[r²SCAN+D3(BJ)] HfTe2 (P63mc), under biaxial strain of +1.6% in the (0001) plane, other dimensions fixed: strain energy = 4.236 meV/atom, average in-plane stress (σ_xx + σ_yy)/2 (tensile > 0) = 1.440 GPa
[r²SCAN] Cs2InCl5 (P4/mmm), -0.5% uniaxial strain parallel to [100]: strain energy = 0.056 meV/atom, uniaxial normal stress (compression negative) = -0.104 GPa
[PET-OMat-S (machine-learned potential)] Cu2Ni3Sn2 (Cm), sheared by +4.5% between the [100] and [010] axes: strain energy = 2.245 meV/atom, tangential stress = 1.019 GPa
[PET-OMat-S (machine-learned potential)] Mn3FePd4 (P2/m), biaxially strained by -0.5% in the (001) plane: strain energy = 0.561 meV/atom, average in-plane stress (σ_xx + σ_yy)/2 (tensile > 0) = -1.233 GPa
[MACE-MPA-0+D3(BJ) (machine-learned potential)] CuNbO3 (P21/c), biaxially strained by +2% in the (001) plane: strain energy = 5.724 meV/atom, average in-plane stress (σ_xx + σ_yy)/2 (tensile > 0) = 3.795 GPa
[MACE-MPA-0 (machine-learned potential)] Ni4Pt4Cu (I4/mmm), biaxially strained by +1.5% in the (110) plane: strain energy = 3.578 meV/atom, average in-plane stress (σ_xx + σ_yy)/2 (tensile > 0) = 2.723 GPa
[MACE-MPA-0 (machine-learned potential)] MgScTi4Ni6 (I4/mmm), -2.4% strain along [110], no Poisson relaxation: strain energy = 3.909 meV/atom, uniaxial normal stress (compression negative) = -3.701 GPa
[GGA-PBEsol] Ba2Zn2GeSn (P-6m2), +3% uniaxial strain parallel to [0001] (remark: doubtful): strain energy = 4.674 meV/atom